Computed values

Formula	Case	Functional	Remark	Result
oxygen vacancy with incorporated nitrogen near the interface between amorphous HfO2 and the amorphous InGa3Zn2O8 beneath it	in the amorphous HfO2, 1.0 Å away from interface 1	HISS	one site in one model; a metastable level in HSE06; the defect moves or rebonds away from this site; includes a wider rearrangement of the stack; the same calculation in HSE06 missed its lab check	transition level above valence band of amorphous InGa3Zn2O8 (+4/+3) 3.43 eV; transition level above valence band of amorphous InGa3Zn2O8 (+3/+2) 3.33 eV; transition level above valence band of amorphous InGa3Zn2O8 (+2/+1) 3.01 eV
N on O's site near the interface of amorphous Al2O3 on amorphous InGa3Zn2O8	5.2 Å into the amorphous Al2O3 from interface 1, at a site bonded to 4 Al	r²SCAN	one site in one model; a metastable level in HSE06; includes a wider rearrangement of the stack; not converged with the cell's size; the same calculation in HSE06 missed its lab check	transition level above valence band of amorphous InGa3Zn2O8 (+4/+3) 0.35 eV; transition level above valence band of amorphous InGa3Zn2O8 (+2/+1) 0.74 eV